Calculated properties

Task: estimate the harmonic transition-state theory on optB88-vdW//rev-vdW-DF2 result for the reaction CHCCHC* → CHCCH* + C* on Rh(100) (remark: the same calculation in rev-vdW-DF2 missed its lab check on barriers).
Answer: base-10 logarithm of the forward reaction rate constant in s⁻¹ at 200 °C 4.0, base-10 logarithm of the forward reaction rate constant in s⁻¹ at 300 °C 5.6, base-10 logarithm of the forward reaction rate constant in s⁻¹ at 400 °C 6.8 and log10 of the reverse rate coefficient in s⁻¹ per surface site at 300 °C, for unit coverages of the reacting species 2.2